DFT results

We ran r2SCAN+rVV10 on the (100) facet of Ga2Ni5Sb (I4/mmm) (9.3 Å film) (remark: doubtful: the average over energy may be far from the value at the Fermi level itself, and can even change the other way) and found that its density of states within about 0.2 eV of the Fermi energy is 0.586 states/eV per atom.

When a neutral Sn antisite on the S site (SnS) (site 4 of 4) in Pt2S8SnTi (P2/m) (24-atom cell, from the pure elements) is calculated with r2SCAN+rVV10, the formation enthalpy is 1.00 eV.

When As4La5P2Y (C2/m) is calculated with HSE06 hybrid DFT, the density of states within about 0.4 eV of the Fermi energy is 0.057 states/eV per atom.

We ran HSE06 hybrid DFT on β-Ti3Au (Pm-3n) and found that its density of states within about 0.4 eV of the Fermi energy is 0.648 states/eV per atom.

When a neutral Sc vacancy in Mg2ScTaO6 (R3) (40-atom cell) is calculated with DFT (PBEsol), the net spin magnetisation per cell is 3 μB and the largest local spin magnetic moment μ_spin is 0.580 μB.

When an ultrathin sheet of tin(II) sulfide (Cmc2_1) (3 layers) is calculated with rVV10, the conduction band minimum below the vacuum level is 3.57 eV. In experiments on SnS (Pnma), the electron affinity is 3.65 eV (single crystal, 300 K, XPS and IPES).

When Br replacing I (BrI) (site 2 of 2) in a sheet of Bi2I2STe (1 in 12) is calculated with DFT (PBEsol) (remark: doubtful), the ionization potential (IP) is 6.07 eV.

When the (010) facet of BrCsF2Sn (Cm) (10.7 Å film) is calculated with HSE06 hybrid DFT, the conduction band minimum below the vacuum level is 2.05 eV.

When LaP2Sc (R-3m) is calculated with HSE06 hybrid DFT (remark: doubtful: it includes the strain energy of another functional's geometry), the formation energy is -1.68 eV atom⁻¹.

We ran r2SCAN meta-GGA on MnPd2Pt2Zn3 (Pmmm) and found that its Hill-averaged Poisson ratio is 0.329, its longitudinal sound velocity v_l (polycrystalline) is 4.591 km s⁻¹, its v_t (polycrystal) is 2.317 km s⁻¹ and its Debye temperature from elastic constants is 318.9 K.

When SeTa2 (P4/nmm) is calculated with optPBE-vdW, the density of states within about 0.4 eV of the Fermi energy is 0.613 states/eV per atom.

When Nb5VW4 (P4/mmm) is calculated with HSE06 hybrid DFT (remark: doubtful: it includes the strain energy of another functional's geometry), the formation energy is -0.01 eV atom⁻¹.

When the (010) facet of GaInTe3 (Cc) (12.8 Å film) is calculated with r2SCAN meta-GGA, the conduction band minimum below the vacuum level is 4.25 eV.

When the (100) surface of ScZrTaO6 (P42nm) (7.2 Å film) is calculated with HISS+SOC, the conduction band minimum below the vacuum level is 3.57 eV.

We ran EAM (force field) on CoCu2Ni (R3m) and found that its bulk modulus is 141 GPa.

When the (110) facet of CrNi5Zn4 (P4/mmm) (7.3 Å film) is calculated with r2SCAN+rVV10 (remark: doubtful: it includes the strain energy of another functional's geometry), the surface energy γ is 2.33 J/m^2.

When neutral H in an interstitial position (H_i) in Cd3MgS3Se (Pm) (32-atom cell) is calculated with r2SCAN meta-GGA, the max. displacement of host atoms is 1.073 Å.

When half-Heusler GeNiTi is calculated with OFR2, the average electron effective mass is 0.97 m_e.

We ran BEEF-vdW on the (11-20) facet of BiCoCuSn (P3m1) (6.1 Å film) (remark: doubtful: it includes the strain energy of another functional's geometry) and found that its surface energy γ is 0.91 J/m^2.

When the neutral Zr vacancy (VZr) in a sheet of ordered Hf0.5Zr0.5S2 (24-atom cell) is calculated with HSE06 hybrid DFT, the calculated maximum gap around the Fermi energy is 2.050 eV and the calculated occupied-unoccupied gap is 2.050 eV.

When Se replacing Te (SeTe) in IST (P-3m1) (1 in 8) is calculated with HISS, the density of states within about 0.4 eV of the Fermi energy is 0.259 states/eV per atom.

When neutral N in an interstitial position (N_i) in Al4Ti2Y (I4/mmm) (28-atom cell) is calculated with MGGAC, the density of states within about 0.4 eV of the Fermi energy is 0.672 states/eV per atom.

When GeSeTe (P2_1/m) is calculated with rVV10, the bulk modulus is 27 GPa.

When Ir4O7Se (R-3) (close pair) is calculated with HSE06 hybrid DFT (remark: doubtful: it includes the strain energy of another functional's geometry), the energy change ΔE on forming the pair from isolated defects is -0.690 eV.